Within r2SCAN meta-GGA, the lanthanum titanium sulfide LaTi$_{4}$S$_{8}$ (space group R-3m) is found to have an ω$_{p}$ of 2.76 eV, a √⟨v_F²⟩ of 3.58 ×10⁵ m/s, a product of electrical resistivity ρ and carrier mean free path λ of 24.5 ×10⁻¹⁶ Ω m², a smallest intraband plasma frequency of 0.86 eV, an ω$_{p}$,max of 3.33 eV and a best-axis ρλ of 16.9 ×10⁻¹⁶ Ω m².
CaCu$_{4}$Ag intermetallic (space group F-43m) was studied in r2SCAN meta-GGA, where its formation energy from the elements equals -0.10 eV/atom.